DFT results

AuBaSi (space group #187) was studied in DFT-PBEsol, where its resistivity at 300 K equals 42.8 μΩ cm.